Simulation summary

According to r2SCAN, FLaO3Te (#2) (+1% strain applied along the [100] axis) has a maximum first-shell Te–neighbour separation r_max of 1.883 angstrom.
According to r2SCAN+D3(BJ), HfTeSe (C2/m) (+1.5% biaxial strain in the (100) plane) has a maximum first-shell Te–neighbour separation r_max of 2.903 angstrom and a strain along the (100) plane normal of -0.709 %.